DFT results

Q: What does r2SCAN+rVV10 give for a surface Zr atom (bonded to 6 O, and to Cl of the adsorbate; 0.9 Å below the adsorbate-free surface's top heavy atom) beside the adsorbed product of the step MoO2Cl2 → MoO2Cl* + Cl* on bare (-111) surface of monoclinic ZrO2 (adsorbate coverage of 0.75 per nm²) (remark: the product may have lower forms)?
A: The length of the shortest zirconium–oxygen bond is 2.04 angstrom, the longest Zr–O bond is 2.43 angstrom and the surface–adsorbate Zr–Cl bond length is 2.98 angstrom.